the second intermediate in the aqueous cleavage of the Si-Ge bond of Si(GeH3)(OH)2-GeH3 (a cluster model of SiGe) by OH⁻, no further explicit waters, etchant at 1 mol/L, associative path; at this point: with the bond broken and a new group on the center by ωB97M-V/SMD//B3LYP-D4 → partial charge on the central Si from IAO population analysis 1.59 e, leaving Ge atom charge (IAO) -0.41 e
third transition state in the aqueous cleavage of the Si-Si bond of SiH-Si at a corner of a ten-atom cage cut from silicon and capped with H, as on a (111) face (a cluster model of silicon) by OH⁻ with N(CH3)4⁺, 3 further explicit waters, etchant at 1 mol/L, its parts already together, associative path; at this point: H transfer by ωB97M-V/SMD//B3LYP-D4 → partial charge on the central Si from IAO population analysis 0.70 e, leaving Si atom charge (IAO) -0.08 e
the fourth transition state in the aqueous cleavage of the Si-Si bond of SiF2-Si on an edge of a ten-atom cage cut from silicon and capped with H, as on a (100) face (a cluster model of silicon) by water (helped by NH3), 3 further explicit waters, etchant at 1 mol/L, associative path; at this point: H transfer by ωB97M-V/SMD//B3LYP-D4 → partial charge on the central Si from IAO population analysis 1.65 e, leaving Si atom charge (IAO) -0.25 e
fourth intermediate in the aqueous cleavage of the Si-Si bond of SiF3-Si(OH)3 (a cluster model of silicon) by F⁻, 3 further explicit waters, etchant at 1 mol/L, associative path; at this point: with the bond broken and a new group on the center by ωB97M-V/SMD//B3LYP-D4 → partial charge on the central Si from IAO population analysis 2.00 e, leaving Si atom charge (IAO) 0.81 e